Calculated properties

When chlorine on the oxygen site (Cl(O)) in α-gallium sesquioxide in No. 167 (N_defect = 1e20 cm^-3, charge state +1, free-carrier scattering omitted) is calculated with r2SCAN + T-matrix and Boltzmann transport (remark: this method missed its lab check on dopants that give free carriers; the defect's scattering is probably a little low), the 300 K lattice thermal conductivity k⊥c is 14.6 W/(m·K) and the lattice thermal conductivity along the c axis at 300 K is 15.4 W/(m·K).

We ran HSE06 (partly with r2SCAN force constants) + T-matrix and Boltzmann transport on selenium on the oxygen site (Se(O)) in alpha-aluminum(III) oxide in No. 167 (q = +4, Se relaxed into a vacancy–Se_i-like complex, phonon–electron scattering omitted, n_def = 1 × 10^20 cm^-3) (remark: the same calculation in r2SCAN missed its lab check on dopants that give free carriers; the defect's scattering is probably a little low) and found that its 300 K lattice thermal conductivity k⊥c is 21.6 W/(m·K) and its lattice thermal conductivity along the c axis at 300 K is 22.6 W/(m·K).

When lithium on the gallium site (Li(Ga)) in GaN (gallium mononitride) (1×10^20 uncharged defects per cm³, each with 2 unpaired electrons, mean over directions) is calculated with PBEsol (partly with r2SCAN force constants) + T-matrix and Boltzmann transport (remark: the same calculation in r2SCAN missed its lab check; leaves out scattering by the defect's spin or reorientation; the change in the bonds probably reaches beyond the atoms calculated; from a small supercell, whose images affect the defect strongly; sensitive to a small gap between the defect's levels), the κph at 300 K for a 20 nm phonon-boundary scattering length is 14.5 W/(m·K), the κph at 300 K for a 100 nm phonon-boundary scattering length is 28.7 W/(m·K) and the κph at 300 K for a 1000 nm phonon-boundary scattering length is 51.4 W/(m·K).

We ran HSE06 (partly with r2SCAN force constants) + T-matrix and Boltzmann transport on boron on the indium site (B(In)) in ZnInGaO4 (IGZO) in No. 160 (charge state +3, 1 unpaired e⁻, B relaxed off-site, ordered model, free-carrier scattering excluded, Nd = 1×10²⁰ cm⁻³) (remark: the same calculation in r2SCAN missed its lab check on dopants that give free carriers; the defect's scattering is probably a little low; leaves out scattering by the defect's spin or reorientation; the real, disordered material conducts heat much less well) and found that its 300 K lattice thermal conductivity k⊥c is 17.3 W/(m·K) and its lattice thermal conductivity along the c axis at 300 K is 12.4 W/(m·K).

When carbon on the oxygen site (C(O)) in cassiterite (tin(IV) oxide) (q = -1, spin 1/2, defects at 1×10²⁶ m⁻³, phonon-electron scattering omitted, mean over crystal directions) is calculated with PBEsol (partly with r2SCAN force constants) + T-matrix and Boltzmann transport (remark: the same calculation in r2SCAN missed its lab check on dopants that give free carriers; the defect's scattering is probably a little low; leaves out scattering by the defect's spin or reorientation), the lattice thermal conductivity at 300 K with defect scattering from force-constant changes only is 34.5 W/(m·K).

We ran PBEsol (partly with r2SCAN force constants) + T-matrix and Boltzmann transport on interstitial chromium (Cr(i)) in zinc-blende boron nitride (electrically neutral) (remark: the same calculation in r2SCAN missed its lab check; may not be converged in the phonon mesh; from a small supercell, whose images affect the defect strongly; rough, as a distortion around the defect is nearly unstable) and found that its κ_lat(300 K) at a defect concentration of 1×10¹⁷ cm⁻³ is 861 W/(m·K), its 300 K lattice thermal conductivity at a defect density of 1E18 cm-3 is 805 W/(m·K), its lattice thermal conductivity κl (300 K, 1e19 defects/cm³) is 551 W/(m·K) and its lattice thermal conductivity at 300 K for a defect concentration of 1 × 10²⁰ cm⁻³ is 176 W/(m·K).

When aluminum on the carbon site (Al(C)) in 4H-carborundum (4H polytype, Al on the hexagonal C site and relaxed off it, resembling an interstitial next to a vacancy, q = +3, 2 unpaired electrons, carrier scattering excluded, 1e20 defects/cm³, averaged over directions) is calculated with HSE06 (partly with r2SCAN force constants) + T-matrix and Boltzmann transport (remark: the same calculation in r2SCAN missed its lab check on dopants that give free carriers; the defect's scattering is probably a little low; leaves out scattering by the defect's spin or reorientation; from a small supercell, whose images affect the defect strongly), the κph at 300 K for a 20 nm phonon-boundary scattering length is 21.8 W/(m·K), the κph at 300 K for a 100 nm phonon-boundary scattering length is 41.4 W/(m·K) and the κph at 300 K for a 1000 nm phonon-boundary scattering length is 70.8 W/(m·K).

When strontium on the silicon site (Sr(Si)) in zinc-blende GeSi (ordered model, charge state 0, off-center Sr after relaxation, akin to a vacancy–interstitial complex, defect density 1e20 cm^-3) is calculated with HSE06 (partly with r2SCAN force constants) + T-matrix and Boltzmann transport (remark: the same calculation in r2SCAN missed its lab check; rough, as its electronic state depends on the k-points; the real, disordered material conducts heat much less well; rough, as an atom is too loosely held to be harmonic), the κph at 300 K for a 20 nm phonon-boundary scattering length is 6.38 W/(m·K), the κph at 300 K for a 100 nm phonon-boundary scattering length is 10.9 W/(m·K) and the κph at 300 K for a 1000 nm phonon-boundary scattering length is 15.8 W/(m·K).